compound & case & functional & remark & result \\
\hline
a Si dangling bond (backed by three O) near the interface of SiO2 on Si0.75Ge0.25(001) strained to Si & 3.6 Å into the amorphous SiO2 from interface 2, total charge 0, reaction: Si-H + NH3 → Si-NH2 + H2 & RPBE + transition-state theory with a kT/h prefactor & one path at one site in one model; the reactants have a lower arrangement; not checked against measurements & log10 of the zero-point-energy-corrected forward reaction frequency in Hz (s⁻¹) at 125 °C 0.0; log10 of the zero-point-energy-corrected forward reaction frequency in Hz (s⁻¹) at 400 °C 5.5 \\
an O vacancy near the interface of SiO2 on the polar faces of Al0.25Ga0.75N & 1.1 Å into the amorphous SiO2 from interface 2, the N face, (000-1), of Al0.25Ga0.75N against SiO2, total charge 0, reaction: Si-Si + a free H atom → Si• + H-Si, or a bridge of H & RPBE + transition-state theory with a kT/h prefactor & one path at one site in one model; not checked against measurements & log10 of the zero-point-energy-corrected forward reaction frequency in Hz (s⁻¹) at 125 °C 9.6; log10 of the zero-point-energy-corrected forward reaction frequency in Hz (s⁻¹) at 400 °C 11.2; log10 of the ZPE-corrected reverse rate constant in s⁻¹ at 125 °C -3.1; log10 of the ZPE-corrected reverse rate constant in s⁻¹ at 400 °C 3.7 \\
intact Si-O bond near the SiO₂/Si interface on the (001) face & 0.7 Å into the amorphous SiO2 from interface 1, total charge 0, reaction: Si-O + NH3 → Si-NH2 + H-O & r²SCAN + transition-state theory with a kT/h prefactor & one path at one site in one model; the bonds that change differ from those named; more than one step, with one saddle converged; not checked against measurements & log10 of the zero-point-energy-corrected forward reaction frequency in Hz (s⁻¹) at 125 °C -16.6; log10 of the zero-point-energy-corrected forward reaction frequency in Hz (s⁻¹) at 400 °C -4.3; log10 of the ZPE-corrected reverse rate constant in s⁻¹ at 125 °C 4.5; log10 of the ZPE-corrected reverse rate constant in s⁻¹ at 400 °C 8.1 \\
a Si dangling bond (backed by two Si and one O) near the interface of HfSiO4 on Si(001) & 0.6 Å into the Si from interface 2, the lower (001) face of Si against HfSiO4, total charge -1, reaction: Si-H + H in a bond of the channel → bare Si + H2 & HSE06 + transition-state theory with a kT/h prefactor & one path at one site in one model; the bonds that change differ from those named; this method missed its lab check & log10 of the zero-point-energy-corrected forward reaction frequency in Hz (s⁻¹) at 125 °C -2.5; log10 of the zero-point-energy-corrected forward reaction frequency in Hz (s⁻¹) at 400 °C 4.0; log10 of the ZPE-corrected reverse rate constant in s⁻¹ at 125 °C 7.4; log10 of the ZPE-corrected reverse rate constant in s⁻¹ at 400 °C 9.9 \\
a C dangling bond (backed by three Si) near the interface of SiO2 on the polar faces of 4H-SiC & 0.8 Å into the 4H-SiC from interface 2, the C face, (000-1), of 4H-SiC against SiO2, total charge +1, reaction: among the atoms of C-H + H on an anion, a step that breaks O-H and forms C-H & r²SCAN + transition-state theory with a kT/h prefactor & one path at one site in one model; a more direct path may be much lower; the reactants have a lower arrangement; the same calculation in HSE06 missed its lab check & log10 of the zero-point-energy-corrected forward reaction frequency in Hz (s⁻¹) at 125 °C -3.0; log10 of the zero-point-energy-corrected forward reaction frequency in Hz (s⁻¹) at 400 °C 3.8 \\
Ge dangling bond with two Ge and one Si back-bond near the SiO₂/Si₀.₂₅Ge₀.₇₅(001) interface, the Si₀.₂₅Ge₀.₇₅ relaxed & 0.5 Å into the Si0.25Ge0.75 from interface 2, total charge 0, reaction: Ge• + HF → Ge-F + H & HISS + transition-state theory with a kT/h prefactor & one path at one site in one model; a route with other bond changes is lower; not checked against measurements & log10 of the zero-point-energy-corrected forward reaction frequency in Hz (s⁻¹) at 125 °C -10.8; log10 of the zero-point-energy-corrected forward reaction frequency in Hz (s⁻¹) at 400 °C -0.9; log10 of the ZPE-corrected reverse rate constant in s⁻¹ at 125 °C 4.2; log10 of the ZPE-corrected reverse rate constant in s⁻¹ at 400 °C 8.0 \\
Si• with Ge, O and Si back bonds near the interface of HfO₂/SiO₂ on Si₀.₇₅Ge₀.₂₅(001) coherently strained to Si & 0.6 Å into the Si0.75Ge0.25 from interface 1, the upper (001) face of Si0.75Ge0.25 against SiO2, total charge 0, reaction: Si-H + H2S → Si-SH + H2 & r²SCAN+rVV10 + transition-state theory with a kT/h prefactor & one path at one site in one model; an end point may not be fully relaxed; the reactants have a lower arrangement; not checked against measurements & log10 of the zero-point-energy-corrected forward reaction frequency in Hz (s⁻¹) at 125 °C -30.2; log10 of the zero-point-energy-corrected forward reaction frequency in Hz (s⁻¹) at 400 °C -12.3 \\
non-defective Al–O bond near the interface of amorphous Al₂O₃ on the SnO(001) surface & 0.4 Å into the amorphous Al2O3 from interface 1, total charge 0, reaction: Al-O + H2O → Al-OH + H-O & r²SCAN+rVV10 + transition-state theory with a kT/h prefactor & one path at one site in one model; may include a change elsewhere in the stack; not checked against measurements & log10 of the zero-point-energy-corrected forward reaction frequency in Hz (s⁻¹) at 125 °C 10.1; log10 of the zero-point-energy-corrected forward reaction frequency in Hz (s⁻¹) at 400 °C 11.5; log10 of the ZPE-corrected reverse rate constant in s⁻¹ at 125 °C -1.3; log10 of the ZPE-corrected reverse rate constant in s⁻¹ at 400 °C 4.7 \\